| Crystal | Space group | Case | Functional | Result |
|---|---|---|---|---|
| Al3P2As | P3m1 | +1.12% shear strain between [11-20] and [1-100] | GFN1-xTB (tight binding) | E_strained − E_unstrained 0.322 meV/atom; shear stress σs 0.431 GPa |
| InAl2P3 | P3m1 | uniaxial strain ε = -1% along [1-100] | DFT-PBE | E_strained − E_unstrained 0.772 meV/atom; uniaxial normal stress (compression negative) -1.079 GPa |
| MoS2 | - | sheet, +1.6% uniaxial strain in its plane, at right angles to a shortest lattice vector | DFT (LDA) | E_strained − E_unstrained 2.800 meV/atom; in-plane uniaxial stress (+ tensile, − compressive) 2.052 N/m |
| Ti2CN | R-3m | +2.4% uniaxial strain along [1-100], other dimensions held | PET-OMat-S (machine-learned potential) | E_strained − E_unstrained 8.221 meV/atom; uniaxial normal stress (compression negative) 10.95 GPa |
| AgTlTe | Pnma | ε_biax = +1.6% in the (001) plane | DFT-PBE | E_strained − E_unstrained 1.291 meV/atom; mean biaxial stress (tension positive) 0.441 GPa |
| orthorhombic NiGe | - | sheared by +3.38% between the [001] and [010] axes | SevenNet-l3i5 (machine-learned potential) | E_strained − E_unstrained 2.186 meV/atom; shear stress σs 1.519 GPa |
| PtSe2 | - | freestanding sheet, +4% in-plane uniaxial strain perpendicular to the shortest lattice vector | DFT (LDA) | E_strained − E_unstrained 12.81 meV/atom; in-plane uniaxial stress (+ tensile, − compressive) 2.642 N/m |
| ordered Hf0.5Zr0.5S2 | - | freestanding sheet, +1% in-plane uniaxial strain perpendicular to the shortest lattice vector | PET-OMAD-S (machine-learned potential) | E_strained − E_unstrained 0.819 meV/atom; in-plane uniaxial stress (+ tensile, − compressive) 0.693 N/m |
| Hf2N2O | C2/c | -3% biaxial strain parallel to (001), zero out-of-plane strain | DFT-PBEsol | E_strained − E_unstrained 46.33 meV/atom; mean biaxial stress (tension positive) -21.30 GPa |
| Si2GeO6 | C222 | -2% biaxial strain in the (001) plane | rigid-ion Morse (force field) | E_strained − E_unstrained 4.957 meV/atom; mean biaxial stress (tension positive) -2.686 GPa |
| Sc2InN3 | I4/mmm | uniaxial strain ε = +1.5% along [110] | DFT-PBEsol | E_strained − E_unstrained 2.205 meV/atom; uniaxial normal stress (compression negative) 4.231 GPa |
| TiHfCN | Pm | uniaxial strain ε = -0.8% along [001] | MACE-MPA-0 (machine-learned potential) | E_strained − E_unstrained 1.022 meV/atom; uniaxial normal stress (compression negative) -3.732 GPa |
| Ga2BAs3 | Imm2 | ε_biax = -2% in the (010) plane | DFT (LDA) | E_strained − E_unstrained 9.681 meV/atom; mean biaxial stress (tension positive) -4.206 GPa |
| AlBN2 | P-4m2 | sheared by +1.2% between the [100] and [001] axes | PET-MAD-S 1.6+D3(BJ) (machine-learned potential) | E_strained − E_unstrained 0.815 meV/atom; shear stress σs 2.733 GPa |
| WTiO4 | C2/m | -1.5% biaxial strain in the (001) plane | DFT-PBE | E_strained − E_unstrained 7.267 meV/atom; mean biaxial stress (tension positive) -6.245 GPa |
| B5P3As2 | R3m | uniaxial strain ε = +1.5% along [0001] | PET-OMAD-S (machine-learned potential) | E_strained − E_unstrained 2.912 meV/atom; uniaxial normal stress (compression negative) 4.854 GPa |
| ZrWMo4N6 | P3m1 | uniaxial strain ε = +3% along [1-100] | CHGNet 0.3.0 (machine-learned potential) | E_strained − E_unstrained 2.953 meV/atom; uniaxial normal stress (compression negative) 3.343 GPa |
| VSnSe3S | - | freestanding sheet, biaxially strained in plane by -1.6% | MACE-MPA-0 (machine-learned potential) | E_strained − E_unstrained 3.998 meV/atom; mean in-plane stress (σxx + σyy)/2 (negative in compression) -1.056 N/m |
| monoclinic InSe | C2/m | ε_biax = +3.6% in the (001) plane | r²SCAN+rVV10 | E_strained − E_unstrained 14.06 meV/atom; mean biaxial stress (tension positive) 2.438 GPa |
| W3MoS2Se6 | P3m1 | -1% uniaxial strain along [1-100] | GFN1-xTB (tight binding) | E_strained − E_unstrained 0.998 meV/atom; uniaxial normal stress (compression negative) -1.752 GPa |
| Nb6As5P | C2 | +1% biaxial strain in the (001) plane | DFT-PBE | E_strained − E_unstrained 3.840 meV/atom; mean biaxial stress (tension positive) 3.602 GPa |
| Hf2Ta5C7 | I4/mmm | uniaxial strain ε = +1% along [110] | SevenNet-0 (machine-learned potential) | E_strained − E_unstrained 1.856 meV/atom; uniaxial normal stress (compression negative) 5.114 GPa |
| CuPt-ordered In0.5Ga0.5Sb | - | +2.4% biaxial strain parallel to (0001), zero out-of-plane strain | TPSS | E_strained − E_unstrained 10.55 meV/atom; mean biaxial stress (tension positive) 2.135 GPa |
| 3C-SiC | - | +3% uniaxial deformation along [110], cell otherwise fixed | MEAM (force field) | E_strained − E_unstrained 11.43 meV/atom; uniaxial normal stress (compression negative) 11.57 GPa |